First-principles data

compound	space group	functional	result
MgCd2ZnSe4	R3m, #160	MACE-MPA-0 (machine-learned potential)	Hill-averaged shear modulus GH 15.88 GPa; Young's modulus (Voigt–Reuss–Hill average) 42.50 GPa; c11 69.77 GPa; c12 32.88 GPa; c13 28.08 GPa; c33 77.34 GPa
CaSWO6	P3	GGA-PBEsol	Hill-averaged shear modulus GH 27.42 GPa; Young's modulus (Voigt–Reuss–Hill average) 70.77 GPa; c11 110.8 GPa; c12 51.54 GPa; c13 35.83 GPa
Sn2ZrS4Se2	P3m1, #156	MACE-MPA-0+D3(BJ) (machine-learned potential)	Hill-averaged shear modulus GH 22.84 GPa; Young's modulus (Voigt–Reuss–Hill average) 56.98 GPa; c11 124.4 GPa; c12 36.98 GPa; c13 9.65 GPa; c33 39.49 GPa
YCoIrGe2	I-4m2	PET-OMat-S (machine-learned potential)	Hill-averaged shear modulus GH 68.02 GPa; Young's modulus (Voigt–Reuss–Hill average) 174.6 GPa; c11 212.5 GPa; c12 92.99 GPa; c13 93.12 GPa; c33 228.0 GPa